First-principles data

DFT-r2SCAN predicts that ZnAgRbS<sub>2</sub> [Cmme, orthorhombic] has a heat of formation of -0.90 eV/atom.